Calculated properties

CrF3 (R-3c), +3.6% biaxial strain in the (0001) plane, other dimensions held | PBEsol+U | largest atomic spin magnetic moment: 2.862 μB [experiment: unstrained CrF3 (rhombohedral VF3 type, R-3c): ordered moment 3 μB (for Cr, neutron diffraction)]